HSEsol gives VSn2S5Se in P3m1 (-2.4% uniaxial strain along [1-100]) a magnetic moment of 0.1 Bohr magnetons per atom.
GFN1-xTB (tight binding) predicts that ordered MoS1.75Se0.25 in Cm (+1% uniaxial strain along [010]) (remark: doubtful: it relaxed to a cell whose proportions differ from the given one's by over 8%) has a volume of 18 Å³ per atom.